With PBEsol, we obtain for RbLiMgS2 in I-4m2 a volume per atom of 22.7 Å^3/atom.

With PET-OMAD-S (machine-learned potential), we obtain for molybdenum dinitride in #194 ([11-20] axis strained uniaxially by +1.2%) a ΔE vs. the undeformed cell of 1.574 meV per atom and a σ (uniaxial, tension positive) of 4.570 GPa.